Calculated properties

W4Te7S [Pm]; vdW-DF2 (remark: doubtful: it includes the strain energy of another functional's geometry); mixing enthalpy with respect to Pmn21 WTe2 and Pmn21 WS2 39.18 meV per atom
W4Te3S5 [Pm]; r2SCAN+rVV10 (remark: doubtful: it includes the strain energy of another functional's geometry); mixing enthalpy with respect to Pmn21 WTe2 and Pmn21 WS2 -13.16 meV per atom